Computed values

## RbCu3O2 (C2/m)
HSE06 results
formation enthalpy: -0.75 eV/atom

## MgBe2O3 (Imm2), temperature: 300
HSE06 results
κph at 300 K along the most thermally conductive direction, from the BTE at the HSE06 level: 62.03 W/m·K
isotopically pure mean κL at 300 K (HSE06, BTE): 49.30 W/m·K
proportion of heat-carrying phonon scattering due to 4-phonon interactions at 300 K (Peierls-Boltzmann equation, HSE06 hybrid functional): 2.8 %
mean free path above which phonons carry half of the heat at 300 K (Boltzmann transport, HSE06): 50.0 nm
κL along a at 300 K (HSE06, BTE): 41.14 W/m·K
κL along b at 300 K (BTE, HSE06): 62.03 W/m·K

## ZrTaONS2 (P21)
MPB, on r2SCAN with the gap of HSE06 results
minimum waveguide pitch (two guides, λ = 532 nm): 431 nm

## BaPb2 (P63/mmc)
r²SCAN results
bulk modulus B: 31 GPa

## IrB (F-43m)
HSEsol results
magnetic moment per atom: 0.00 μB/atom

## OsBeGe (I4mm)
r²SCAN results
volumetric mass density: 12.42 g/cm^3
energy above the convex hull of competing phases: 13 meV atom⁻¹
cohesive energy (E_coh): 5.45 eV/atom

## In4C6Te5 (P3)
HSE06 results
remark: without spin-orbit coupling
computed VBM–CBM gap: 0.05 eV

## YAsO3 (C2/c)
r2SCAN+rVV10 results
max. AOFM for longitudinal acoustic waves: 4.67 10⁻¹⁵ s³/kg
maximum Brillouin figure of merit n⁷p²/(ρv): 286 10⁻⁹ m² s/kg
dn_avg/dP: 4.47 10⁻³ per GPa
maximum stress-optic coefficient: 14.01 per TPa

## ZnGa4Se5 (Cmcm)
r2SCAN with independent particles and HSE06's gap results
spread in the absorption edge across light polarizations: 1.25 eV
ion-clamped dielectric constant within the independent-particle approximation (IPA): 7.07
maximum theoretical power conversion efficiency (PCE) of a solar absorber layer 500 nm thick: 23.6 %
abs. coeff. (589 nm): 1.29 per μm

## Mg3TaN3F (Pm-3m)
PBEsol results
shear modulus of elasticity: 136 GPa
Young's modulus E: 331 GPa

## hexagonal Laves phase WBe2, spin-orbit: if heavy
Eliashberg theory (on r2SCAN's linear response, with PBEsol's spin-orbit correction) results
clean-limit coherence length (r2SCAN, with any SOC correction): 114 nm
r2SCAN pairing gap variation over the Fermi surface, with spin-orbit correction if any: 29 %
λ × mean-squared phonon energy from r2SCAN (SOC correction included, if any): 1229 meV²

## Rb2SnTe4 (Pnma), (101) surface
r²SCAN results
IP: 4.30 eV